When CrAlGeO6 [P4_2nm] is calculated with r2SCAN+U, the mean phonon frequency (Al) is 396 cm-1, the mean phonon frequency (Cr) is 334 cm-1, the mean phonon frequency (Ge) is 255 cm-1 and the mean phonon frequency (O) is 501 cm-1.